DFT results

crystal, space group, system, theory, remark, result
orthorhombic YGaO₃, #74, -, HSE06, doubtful, hole eff. mass (directional harmonic avg.) 0.987 m₀
Zr2CuAl, P4/mmm, -, SevenNet-l3i5 (machine-learned potential), -, enthalpy of formation -0.3 eV atom⁻¹
tetragonal Mn₂Mo₃Pt₂Ni₃, #123, -, BEEF-vdW, -, total magnetic moment per atom 0.8 μ_B/atom
Hg3Be4S3Te4, R3m, -, PBEsol, -, mean atomic volume 23 Å³/atom
hexagonal PuGa₂, #191, +0.75% biaxial strain parallel to (11-20), WC, -, total magnetic moment per atom 1.9 μ_B/atom
orthorhombic La₂Pt₈P, #38, uniaxial [100] strain of +1.6%, r2SCAN, -, a-axis lattice constant 4.349 Å; b 17.49 Å; unit cell dimension c 5.421 Å; density ρ 15.06 g/cm^3; average nearest-neighbor distance 2.571 Å; d_min(P–first shell) 2.224 Å
trigonal MgPb₃Sn₂Se₆, #156, -, r2SCAN, -, mean atomic volume 27 Å³/atom
triclinic C₁₀H₆O₂, #2, at 0.5 GPa, MS0, -, computed minimum direct band gap 3.160 eV
orthorhombic Re₃Pt₅, #65, -, PBEsol, -, DOS within ~0.4 eV of EF 1.094 states/eV per atom; Voigt–Reuss–Hill shear modulus 147.8 GPa; E_VRH 385.6 GPa; highest Γ-point phonon frequency of the simulation cell 182.0 cm^-1; polycrystalline Poisson's ratio ν (Hill average) 0.305; longitudinal acoustic velocity (polycrystalline average) 4.934 km/s
orthorhombic LaPtAl₂, #63, -, PBEsol, -, density ρ 7.604 g/cm^3; average nearest-neighbor distance 2.692 Å; a-axis lattice constant 4.269 Å; b 18.20 Å; unit cell dimension c 4.363 Å; avg. 1NN shell distance (Al site) 2.555 Å
LaLuO3, P3m1, +1.5% uniaxial strain along [11-20], PBEsol, -, "lowest Γ-point phonon frequency excluding acoustic modes (imaginary reported as negative) 99.00 cm^-1; orientationally averaged electronic relative permittivity εr,∞ 4.776; static refractive index n(0) averaged over directions 2.185"
rhombohedral Ga₇P₂As₂Sb₃, #160, -, PBEsol, -, computed band gap 0.0 eV
Ga2Al2B3N7, Imm2, -, r2SCAN, -, a-axis lattice constant 2.850 Å; b 2.855 Å; unit cell dimension c 29.54 Å; density ρ 4.476 g/cm^3; average nearest-neighbor distance 1.743 Å
orthorhombic IrCo₆Ni₅, #65, -, r2SCAN, -, DOS within ~0.4 eV of EF 0.854 states/eV per atom; spin polarisation in the vicinity of the Fermi level -61.78 %; maximum site-projected spin moment 2.014 μB
orthorhombic CaZnO₂, #59, "(001)-plane biaxial strain: +2.4%, cell clamped out of plane", PET-OMAD-S (machine-learned potential), -, strain energy Es 12.70 meV per atom; mean in-plane stress (negative in compression) 7.016 GPa
cubic V₃NiN, #221, -, r2SCAN, "doubtful: a missing or small moment may come from starting with too little spin, or none", enthalpy of formation -0.6 eV atom⁻¹
trigonal RbAg₂TlSe₂, #164, "P-3m1 ordering, 62% unlike pairs", PBEsol, -, relative energy vs. the P-3m1 ordering with 25% heteroatomic pairs 12.22 meV per atom
monoclinic Mn₄CoGa, #12, -, PBEsol, doubtful, enthalpy of formation -0.1 eV atom⁻¹
cubic CaTiPb₂O₆, #216, -, r2SCAN, -, CBM effective mass 0.37 m₀
rhombohedral MgCr₃VSe₈, #160, -, PET-OMat-S (machine-learned potential), without LO-TO splitting, highest-frequency Γ mode without LO–TO splitting 307 cm^-1
rhombohedral CdAt₂, #166, -, rVV10, -, CBM effective mass 0.10 m₀
tetragonal GeSc₂Te₄, #119, -, LAK, -, computed minimum direct band gap 0.614 eV
cubic TiMnCoGa, #216, "(001)-plane biaxial strain: -2.4%, cell clamped out of plane", PBEsol+SOC, -, DOS within ~0.2 eV of EF 1.021 states/eV per atom; maximum site-projected spin moment 0.852 μB; magnitude of the largest atomic orbital magnetic moment 0.041 μB
CaGa2Sb, P4/mmm, -, SevenNet-l3i5 (machine-learned potential), -, lowest Γ-point phonon frequency excluding acoustic modes (imaginary reported as negative) 17.80 cm^-1
CrTeBr, R3m, -, r2SCAN+rVV10, -, mean atomic volume 27 Å³/atom
MoMn2Al5, I4/mmm, -4.5% uniaxial strain along [100], HSE06, -, computed band gap 0.0 eV
Ba2Cu4Sn3Bi, P-4m2, -, BLYP, doubtful, DOS within ~0.2 eV of EF 0.559 states/eV per atom
tetragonal Ca₃PClBr₂, #123, -, HLE16, -, CBM effective mass 0.64 m₀
Ti4CoNi3, P-1, P-1 order with 38% unlike pairs, r2SCAN+rVV10, -, computed band gap 0.0 eV
orthorhombic VNiPd, #59, at the lattice parameters of NbNiPd, r2SCAN, -, average nearest-neighbor distance 2.604 Å; ⟨d⟩ from the V site to its 12 NNs 2.724 Å
triclinic C₇H₇NO₃S, #2, -, r2SCAN+D3(BJ), doubtful, hole eff. mass (directional harmonic avg.) 3.909 m₀
rhombohedral Pd₂Ir₃Ni₂, #160, -, r2SCAN, -, mean atomic volume 13 Å³/atom